First-principles data

Calculations on adsorbed OH on Mo(321) with preadsorbed CO at 9.0 per nm² (in-plane cell area 1.11 nm²) with rev-vdW-DF2 (remark: the layer has a lower arrangement that the search missed; the search may have missed a lower arrangement of the layer) yield a shortest bond from adsorbate O to surface Mo of 2.16 Å and a O-H bond length within the adsorbate of 0.98 Å.